Measurements on AlNi (Pm-3m) find a formation enthalpy of -117 kJ/mol. GGA-PBE gives B2 AlNi a ΔHf of -0.66 eV per atom.
GGA-PBEsol predicts that Zn4HgS5 (space group R3m) has a ΔHf of -0.67 eV per atom.
LDA predicts that a sheet of Nb3Br8 (space group R-3m) (3 layers) has an E_vac − EF of 4.65 eV.
GGA-PBE predicts that a hexagonal Pd2Si(10-10) slab (t_film = 22.4 Å) (remark: doubtful: it includes the strain energy of another functional's geometry) has a surface energy γ of 1.45 J m⁻².
Measurements on BiOBr (P4/nmm) find an ionisation energy of 5.94 eV (as-prepared powder, UPS). HSE06@PBE gives a 2D sheet of tetragonal BiOBr (1-layer slab) an ionization potential (IP) of 7.89 eV.
r²SCAN predicts that an Al3NiRu(100) slab (space group I4mm) (t_film = 9.2 Å) has a surface energy γ of 2.47 J m⁻².
GGA-PBEsol gives an AlGa3P2As2(010) slab (space group Cm) (t_film = 9.8 Å) an ionization potential (IP) of 5.20 eV.
PBE+D3(BJ) gives the (11-20) surface of InGaNSb (space group P3m1) (7.7 Å film) a CBM depth below vacuum of 4.31 eV.